Calculated properties

An O atom (neighbours Ga at 1.85 Å (which has 3 O), In at 2.19 Å (5 O), In at 2.20 Å (6 O); 3.21 Å from the defect) at an O vacancy (charge +1; the missing O was bonded to 1 Ga and 3 Zn; nearest metals Ga at 1.9 Å, Zn at 2.1 Å, Zn at 2.8 Å, Zn at 3.1 Å and Ga at 3.3 Å) in amorphous InGaZnO4 quenched at 3 K/ps was studied in HSE06 on r2SCAN geometries (remark: not checked against measurements; a learned potential made the glass; it may ionize in a larger cell; this form is never the stable one in HSE06), where its Fermi contact coupling A_iso of ¹⁷O equals -38.8 MHz, its principal ¹⁷O hyperfine coupling constant of smallest magnitude equals -27.9 MHz, its intermediate-magnitude principal value of the ¹⁷O hyperfine tensor equals -28.2 MHz and its principal value of A(¹⁷O) with the largest magnitude equals -60.3 MHz.